According to one-shot HSE06 on r2SCAN+rVV10 orbitals and geometries, a free-standing (101) film of 5 cation layers cut from non-polar orthorhombic (Pbcn) ZrO2 (indexed on a 5.0 × 5.6 × 5.2 Å cell, bare) (remark: not checked against measurements; the Pbcn crystal isn't quite a minimum; it may have no barrier to the lower form; only metastable; the k-mesh can miss a band edge) has an electron affinity χ referenced to the bulk CBM on the side with the higher vacuum level of 1.02 eV and a χ (bulk CBM, lower-E_vac side) of 0.65 eV. At the one-shot HSE06 on r2SCAN+rVV10 orbitals and geometries level, a β-Ga2O3 film (C2/m phase, (100) orientation, free-standing, 6 cation layers) (indexed on a 12.2 × 3.0 × 5.8 Å cell, 2×1 cell, with 5 H2O taken up on each face per 35 Å² cell) (remark: not checked against measurements; some molecules are loosely bound and turn easily; sensitive to the arrangement of H; the k-mesh can miss a band edge) shows an electron affinity χ referenced to the bulk CBM on the side with the higher vacuum level of 2.48 eV and a χ (bulk CBM, lower-E_vac side) of 2.42 eV. According to one-shot HSE06 on r2SCAN+rVV10 orbitals and geometries, a freestanding Hf0.5Zr0.5O2 membrane with (111) faces and 2 cation layers, derived from the polar oIII polymorph (Pca2_1) (polar axis c, Hf and Zr in alternate planes, with 4 H2O taken up on each face and 1 × (H⁺ taken off on the positive face and H⁺ added on the negative face) per 45 Å² cell) (remark: not checked against measurements; some molecules are loosely bound and turn easily; sensitive to the arrangement of H; the k-mesh can miss a band edge) has an electron affinity χ of the positively poled surface of 1.22 eV. According to HSE06 on r2SCAN+rVV10 geometries, a freestanding (010)-oriented nonpolar Pbcn HfO2 thin film with a thickness of 6 cation layers (indexed on a 4.9 × 5.7 × 5.2 Å cell, with 1 H2O taken up on each face per 25 Å² cell) (remark: not checked against measurements; it may have no barrier to the lower form; sensitive to the arrangement of H; only metastable; the k-mesh can miss a band edge) has an electron affinity from the bulk CBM, averaged over both surfaces of 1.50 eV.